First-principles data

Rh2AlFeO6 in No. 187
functional: r²SCAN+U
stabilisation energy of spiral magnetic order with respect to the lowest-energy collinear order: 18.6 meV per magnetic atom
turn angle per unit length of the magnetic spiral: 758 ° per nm
spin-spiral period: 5 angstrom
deviation from collinearity of the nearest mutually rotated spins in the spin spiral: 60 deg

W3MnRh4 in Pmm2, double counting: fixed, bands: r2scan, kelvin: 600
functional: r²SCAN+DMFT at 600 K with a fixed double counting, paramagnetic
energy gap from paramagnetic DMFT: 0.0 eV
long-time local moment from DMFT: 2.64 Bohr magnetons
instantaneous on-site magnetic moment m_inst (DMFT): 3.14 Bohr magnetons

GeTeS4 in No. 2
functional: r²SCAN+rVV10
cell volume per atom: 27 Å³ per atom

Cu4Si3 in R-3m
functional: r²SCAN
cell volume per atom: 14 Å³ per atom

MnCoN2 in No. 122
functional: r²SCAN
formation energy from the elements: -0.2 eV/atom

NaK2Sb in No. 194
functional: HSEsol
cell volume per atom: 37 Å³ per atom

Mn2BiTe in Pnma
functional: r²SCAN
maximum atomic magnetic moment μ_max: 4.25 Bohr magnetons
net magnetization: 1.03 T
magnitude of the spin polarisation P at the Fermi energy: 5 %
energy change from FM to the most stable non-FM ordering: 7 meV per magnetic atom

inverse spinel nickel(II) aluminate in No. 91
functional: GGA-PBEsol
shear modulus: 103 GPa
E: 267 GPa

Al9Ga6RuSc16 in No. 225
functional: r²SCAN
shear modulus: 43 GPa
E: 110 GPa

BiSbCl8 in P-1
functional: rev-vdW-DF2
formation energy from the elements: -0.9 eV/atom

In3P2 in No. 115
functional: r²SCAN+rVV10
volumetric mass density: 5.26 g/cm3
energy relative to competing phases: 19 meV/atom
cohesive energy: 3.27 eV/atom
density of states at the Fermi energy: 0.11 per eV per atom

YI2 in No. 139
functional: r²SCAN
cell volume per atom: 35 Å³ per atom